First-principles data

Calculations on Au2 Ni1 Sn2 (P-6m2) with DFT (PBEsol) yield a ΔHf of -0.16 eV/atom.

Calculations on C3 Si2 Ti1 (P63mc) with PET-MAD-S 1.6+D3(BJ) (machine-learned potential) yield a ΔHf of -0.27 eV/atom.

Calculations on SrZrBi2O8 (C2/m) with hybrid DFT (HSE06) yield a ΔHf of -1.76 eV/atom.

With DFT (r2SCAN), we obtain for K1 Sb1 Zn1 (P63/mmc) a ΔHf of -0.52 eV/atom.

With r²SCAN+SOC, we obtain for Ag1 Ga2 In1 La1 (Imm2) a ΔHf of -0.52 eV/atom.

With DFT (r2SCAN), we obtain for double perovskite MgLa2TiO6 a ΔHf of -3.57 eV/atom.

With MS0, we obtain for A15 Mo3Pt a ΔHf of -0.14 eV/atom.

Calculations on HfCu5Al4 (P4/mmm) with r²SCAN+SOC yield a ΔHf of -0.21 eV/atom.